Computed values

We ran r2SCAN molecular dynamics on one impact of a neutral 25 eV Xe atom on Cl:Si0.5Ge0.5(100)-2×1 with one terminal Cl on each of the two atoms of every dimer (normal incidence, impact parameter 0.53 Å to Cl (2.0 Å above the top) and 1.22 Å to Ge (at the top), slab at 0 K, depths below the host's highest atom, negative above it) (remark: the slab is thin for this impact; one trajectory, not a mean) and found that its depth of the projectile (at 1.3 fs) is -6.06 Å, its depth of the projectile (at 11.6 fs) is -5.44 Å, its depth of the projectile (at 22.3 fs) is -4.79 Å, its depth of the projectile (at 33.4 fs) is -4.14 Å, its depth of the projectile (at 46.2 fs) is -3.51 Å and its depth of the projectile (at 67.8 fs) is -2.89 Å.

We ran r2SCAN+rVV10//rev-vdW-DF2 on the reaction HfI4* → HfI3* + I* on Si-terminated HfSi(210) (axes b < c < a) (remark: this method puts whole depositions too far uphill) and found that its reaction energy (each species adsorbed separately) is 0.03 eV.

We ran r2SCAN+rVV10 on Ge(110):H with one H on every top-layer Ge atom, after uptake of 4.4 HCl per nm² (1.36 nm² supercell) (remark: a rebuilt layer, which a real surface needn't reach; this method missed its lab check on level shifts) and found that its highest occupied level of the slab's upper half (relative to vacuum) is -6.10 eV and its lowest unoccupied level of the slab's upper half (relative to vacuum) is -4.23 eV.

We ran r2SCAN on cadmium diffusing by the vacancy mechanism in VN in P-6m2 (substituting for V, as a complex with a vacant V site) (remark: not checked against measurements; a structure wasn't relaxed in its final electronic state) and found that its solute-vacancy binding energy (positive if they attract) is 0.70 eV.

When interstitial Au in 4H-SiC in P63mc (4H polytype, charge +1, no free-carrier scattering, averaged over directions) is calculated with r2SCAN + T-matrix and Boltzmann transport (remark: this method missed its lab check on dopants that give free carriers; the defect's scattering is probably a little low; rough, as a distortion around the defect is nearly unstable; its structure depends on the supercell's size), the lattice thermal conductivity at 300 K (1e17 defects/cm³) is 424 W/(m K), the lattice thermal conductivity at 300 K (1e18 defects/cm³) is 393 W/(m K), the lattice thermal conductivity at 300 K (1e19 defects/cm³) is 278 W/(m K) and the lattice thermal conductivity at 300 K (1e20 defects/cm³) is 99.0 W/(m K).

We ran r2SCAN on a Zn atom (with a share of the trapped electrons; neighbours O at 2.01, 2.01 and 2.23 Å; nearest metal Ga at 2.49 Å; 1.6 Å from the defect) at an O vacancy (charge 0; the missing O was bonded to 2 Ga and 1 Zn; nearest metals Zn at 1.6 Å, Ga at 1.7 Å, Ga at 2.4 Å, Ga at 3.1 Å and Ga at 3.2 Å) in amorphous Ga-Zn oxide (Ga:Zn = 2:1) (remark: a learned potential made the glass) and found that its gain of s electrons in the atom's sphere (relative to the same atom without the defect) is 0.07.

When Co(iPr-amd)2 adsorbed on Si-terminated CoSi2(111) precovered with 4.0 I per nm² (1.49 nm² cell, iPr-amd: N,N'-diisopropylacetamidinate) is calculated with rev-vdW-DF2, the net Bader charge on the adsorbate is 0.19 e, the work function change on adsorption is -0.70 eV and the highest harmonic wavenumber of the adsorbate is 3080 cm-1.

We ran r2SCAN+rVV10 on rev-vdW-DF2 geometries on an ordered monolayer of the thiol C10H5F17S (R-SH → RS* + ½ H2, R = 1H,1H,2H,2H-perfluorodecyl) on clean Ti(0001) single-crystal surface (areal density 3.37 nm⁻², 1-molecule supercell) (remark: not checked against measurements; r2SCAN+rVV10's magnetism here may be an artefact; without spin, though the layer may be magnetic) and found that its reaction energy per molecule (from the uncoated surface and the gas, negative if favourable) is -3.76 eV.

We ran PBEsol on HSE06 geometries on an indium vacancy next to a tungsten dopant on an indium site in bixbyite In2O3 in Ia-3 (charge +1, spin 1/2, on the In site with 6 O at a mean 2.18 Å and the In site with 6 O at a mean 2.19 Å, about C1 symmetry, nucleus: W with 6 O at 1.78 to 2.15 Å, part of the defect, 5.44 Å from the atom with the most spin) (remark: this charge is never the stable one) and found that its net spin on the atom (in its Voronoi cell) is 0.000 electrons.

We ran HSE06 on Al on Zr's site next to Ga on Zr's site in monoclinic ZrO2 in P21/c (in its lowest form at each charge) (remark: its two charges lie on unlike sites or axes; not checked against measurements) and found that its transition level above valence band (0/-2) is 1.67 eV, its pressure coefficient of the transition level's height above the valence band (0/-2) is -2 meV/GPa and its pressure coefficient of the transition level's depth below the conduction band (0/-2) is -1 meV/GPa.

When an O atom (bonded to 1 In, 1 Ga and 2 Zn; 3.93 Å from the defect) at interstitial H (charge +1; as a hydroxyl; nearest metals Zn at 2.5 Å, Zn at 2.6 Å, Ga at 3.3 Å, Zn at 3.4 Å and In at 3.4 Å) in amorphous InGaZnO4 of low density (5.24 g/cm³) is calculated with r2SCAN (remark: not checked against measurements; a learned potential made the glass; includes a lasting rearrangement of the glass; without the cell's charged background, about 0.2 eV higher per unit of positive charge; with the core hole its sign may differ), the initial-state O 1s binding-energy shift (relative to its element's mean in the defect-free film) is 0.50 eV and the initial-state O 1s binding-energy shift (relative to the same atom without the defect) is 0.09 eV.

When InSb (space group F-43m) doped with 9.0×10²⁰ cm⁻³ Cd occupying 6.25% of the In sublattice (ordered doping with neutral centers, lattice parameters constrained to undoped r2SCAN+rVV10 values, excluding spin-orbit coupling) is calculated with LAK on r2SCAN geometries (remark: not checked against measurements), the dopant scattering potential for holes (rms matrix element times cell volume, between states 0.68 Å⁻¹ apart and 0.27 eV from the band edge) is 77 eV Å³.

When Co in P63/mmc (under (0001)[2-1-10] shear, all other stress components relaxed) is calculated with PBEsol (remark: past the first instability in PBEsol), the true shear stress (at 12.2% shear strain) is 10.0 GPa, the true shear stress (at 14% shear strain) is 10.4 GPa, the true shear stress (at 14.9% shear strain) is 10.5 GPa, the true shear stress (at 16.2% shear strain) is 10.4 GPa and the true shear stress (at 17.5% shear strain) is 10.0 GPa.

When an O atom (neighbours In at 2.08 Å (which has 5 O), In at 2.09 Å (5 O), In at 2.24 Å (6 O); 2.63 Å from the defect) at an O vacancy (charge +2; the missing O was bonded to 2 In and 1 Ga; nearest metals Ga at 2.1 Å, In at 2.3 Å, In at 2.4 Å, In at 3.4 Å and In at 3.6 Å) in amorphous In-Ga oxide (In:Ga = 2:1) (1 eV broadening, energy scale calibrated to ZnO's measured peak) is calculated with r2SCAN with a full core hole (remark: such values missed their lab check; a learned potential made the glass), the onset of the O K-edge absorption (where the cross-section reaches 0.25 Mb) is 531.01 eV, the centroid of the O K-edge absorption (over 528 to 548 eV) is 538.04 eV, the peak energy of the O K-edge absorption (1st of 3 peaks) is 533.2 eV, the peak energy of the O K-edge absorption (2nd of 3 peaks) is 537.7 eV and the peak energy of the O K-edge absorption (3rd of 3 peaks) is 543.7 eV.

We ran r2SCAN on In2O3 (Ia-3) with I on 2.08% of the O sites (9.5×10²⁰ cm⁻³) (periodic array of neutral dopants, at the undoped r2SCAN lattice, no spin-orbit coupling) (remark: not checked against measurements) and found that its Fermi level above the conduction band edge is 1.191 eV.

When Mg on Ga's site next to a vacancy of P in zinc-blende GaP in F-43m (charge -1, spin 1/2, about Cs symmetry, nucleus: P with 4 Ga at 2.36 to 2.41 Å, 2.41 Å from the atom with the most spin) is calculated with DD-PBE0 on HSE06 geometries (remark: the isotropic part lacks core polarization), the isotropic ³¹P hyperfine coupling a is 60.9 MHz and the axial ³¹P hyperfine coupling b (A∥ = a + 2b) is 7.65 MHz.

We ran r2SCAN molecular dynamics on the N PKA in GaN in P63mc (wurtzite lattice, 4 Ga nearest neighbours, simulation cell of 192 atoms at 0 K, initial velocity at roughly 3° to [000-1] and 3° to the direction towards a bonded neighbour, along a line passing 0.1 Å from the Ga atom 1.9 Å in front, a single 74 eV recoil event) (remark: the pseudopotentials are a few % off in the closest collision) and found that its potential energy over the perfect crystal's (at 26.28 fs) is 27.16 eV, its potential energy over the perfect crystal's (at 38.68 fs) is 32.26 eV, its potential energy over the perfect crystal's (at 57.78 fs) is 42.60 eV, its potential energy over the perfect crystal's (at 87.9 fs) is 51.10 eV, its potential energy over the perfect crystal's (at 131.81 fs) is 47.10 eV and its potential energy over the perfect crystal's (at 194.32 fs) is 32.36 eV.

When MgZnO2 (Pmc21) with Sn on 12.5% of the Mg sites (2.6×10²¹ cm⁻³) (ordered alloy, periodic array of neutral dopants, at the undoped r2SCAN lattice, no spin-orbit coupling) is calculated with r2SCAN (remark: not checked against measurements; the host is distorted throughout the cell), the computed mean energy of the lowest impurity band in the gap (above the valence band edge) is 0.14 eV, the computed bottom of the lowest impurity band in the gap (above the valence band edge) is 0.04 eV, the computed top of the lowest impurity band in the gap (above the valence band edge) is 0.22 eV, the filling of the lowest impurity band in the gap is 100 %, the share on Sn of the lowest impurity band in the gap is 0.0 % and the share on Sn's neighbors of the lowest impurity band in the gap is 21 %.

When a molybdenum dopant on an aluminum site in ordered AlSb0.125As0.875 in F-43m (ordered alloy, 16e site, 3 As + 1 Sb neighbours at a mean 2.49 Å) is calculated with DD-RSH-CAM, the zero phonon line (hole capture at charge 0) is 0.95 eV, the relaxation energy (hole capture at charge 0) is 0.23 eV, the mean phonon energy (hole capture at charge 0) is 28 meV, the lower bound on the Huang Rhys factor (hole capture at charge 0) is 8.3, the classical barrier to nonradiative capture (hole capture at charge 0) is 0.56 eV and the emission peak if radiative (hole capture at charge 0) is 0.72 eV.

When interstitial ruthenium in alpha-Al2O3 in R-3c (charge +1, spin 1/2, about Ci symmetry, nucleus: Al with 6 O at 1.81 to 2.13 Å and 1 Ru at 2.24 Å, 2.24 Å from the atom with the most spin, mean of 2 alike) is calculated with PBEsol on HSE06 geometries, the quadrupole coupling eQVzz/h of ²⁷Al is -7.96 MHz and the net spin on the atom (in its Voronoi cell) is -0.001 electrons.

We ran PBEsol on HSE06 geometries on a substitutional sulfur atom next to a substitutional gallium atom in diamond cubic Si (charge 0, spin 1/2, about C3v symmetry, nucleus: S with 3 Si at 2.39 to 2.40 Å and 1 Ga at 2.59 Å, part of the defect, 2.39 Å from the atom with the most spin) (remark: probably depends on the cell's size) and found that its quadrupole coupling eQVzz/h of ³³S is 12.2 MHz and its net spin on the atom (in its Voronoi cell) is 0.045 electrons.

When the aqueous cleavage of the Ge-Cl bond of Ge(OH)3-Cl by HCl (3 further explicit waters, etchant at 1 mol/L, its parts already together, associative path) is calculated with ωB97M-V/SMD//B3LYP-D4 (remark: this method missed its lab check), the Gibbs energy of the reactant complex relative to the separated reactants (25 °C) is 14.2 kJ/mol, the Gibbs energy of the intermediate relative to the separated reactants (adduct, 25 °C) is 25.1 kJ/mol and the Gibbs energy of the product complex relative to the separated reactants (25 °C) is 13.3 kJ/mol.

We ran DD-PBE0 on HSE06 geometries on Cu on La's site in hexagonal La2O3 in P-3m1 (charge -1, spin 1/2, about Cs symmetry, nucleus: La with 7 O at 2.33 to 2.95 Å, 4.01 Å from the atom with the most spin) (remark: hardly checked against measurements for such a metal; the isotropic part lacks core polarization) and found that its isotropic ¹³⁹La hyperfine coupling a is 5.84 MHz and its axial ¹³⁹La hyperfine coupling b (A∥ = a + 2b) is 1.87 MHz.

We ran r2SCAN on an O atom (bonded to 1 In, 1 Ga and 2 Zn at 1.84 to 2.33 Å) in a-InGaZnO (In:Ga:Zn = 1:1:2) (undefected host, quenched structure no. 8) (remark: such values missed their lab check; a learned potential made the glass; the sign means little, as η is near 1) and found that its quadrupole coupling C_Q of ¹⁷O is -3.33 MHz and its field-gradient asymmetry η is 0.98.